{"formula": "rhombohedral magnesium iodide", "sg": "R-3m", "case": "+3% biaxial strain in the (0001) plane, other dimensions held", "xc": "HSEsol", "calculated lowest direct band-gap energy E_dir [eV]": 4.299}
{"formula": "orthorhombic KYHf2Te6", "sg": "Amm2", "xc": "MACE-MPA-0 (machine-learned potential)", "E_f [eV/atom]": -0.8}
{"formula": "In2Ga3AlAs6", "sg": "P1", "case": "+2.4% biaxial strain in the (001) plane", "xc": "r²SCAN", "cell volume per atom [Å³/atom]": 25}
{"formula": "hexagonal K5AgTe3", "sg": "P-62m", "xc": "r2SCAN+rVV10", "E_f [eV/atom]": -0.9}
{"formula": "Sc2In3AlN6", "sg": "Fmmm", "case": "Fmmm order with 50% unlike pairs", "xc": "r²SCAN", "ΔE vs. Pmmm order [meV/atom]": -6.852}
{"formula": "cubic Ga4AsN3", "sg": "P-43m", "xc": "vdW-DF-cx", "cell volume per atom [Å³/atom]": 14}
{"formula": "hexagonal Na6SbBi", "sg": "P-6m2", "xc": "PBEsol", "Voigt–Reuss–Hill shear modulus [GPa]": 11.94, "E_VRH [GPa]": 29.65, "C11 [GPa]": 40.93, "C12 [GPa]": 14.96, "C13 [GPa]": 3.94, "C33 [GPa]": 45.01}
{"formula": "trigonal TiSnS4", "sg": "P3m1", "xc": "PBE+D3(BJ)", "C33 [GPa]": 39.94, "C44 [GPa]": 8.15, "Poisson's ratio (Hill)": 0.257}
{"formula": "trigonal zirconium ditelluride", "sg": "P-3m1", "xc": "r2SCAN+rVV10", "cell volume per atom [Å³/atom]": 31}
{"formula": "tetragonal hafnium oxide", "sg": "P42/nmc", "case": "at 4 GPa", "xc": "r²SCAN", "wavenumber of the lowest-lying optical phonon at the Brillouin zone centre (negative if imaginary) [cm^-1]": 88.32, "direction-averaged optical dielectric constant": 4.749, "direction-averaged n(0)": 2.179, "optical birefringence (extraordinary minus ordinary)": -0.100, "experimental value": "HfO2 (phase not stated) at ambient pressure: electronic permittivity = 4 (refractive index squared), refractive index = 1.95 (infrared)"}
{"formula": "D022 niobium trialuminide", "sg": "I4/mmm", "xc": "revPBE", "calculated E_g [eV]": 0.0, "experimental value": "NbAl3 (tI8 (Al3Ti type), I4/mmm): band gap = 0 eV (a metal, no gap)"}
{"formula": "tetragonal Sr2ZrSnO6", "sg": "I4/m", "xc": "PBEsol", "electron band mass [m_e]": 0.51}
{"formula": "monoclinic Sr4AlSbO8", "sg": "C2/m", "xc": "PET-MAD-S 1.6 (machine-learned potential)", "Voigt–Reuss–Hill shear modulus [GPa]": 76.56, "E_VRH [GPa]": 190.3}
{"formula": "Ga2AlInN2As2", "sg": "P3m1", "xc": "WC", "E_f [eV/atom]": -0.1}
{"formula": "defect chalcopyrite CdAl2Te4", "case": "+1.5% biaxial strain in the (001) plane", "xc": "LDA", "cell volume per atom [Å³/atom]": 31}
{"formula": "rhombohedral HgZnSe2", "sg": "R3m", "xc": "PBE+D3(BJ)", "cell volume per atom [Å³/atom]": 26}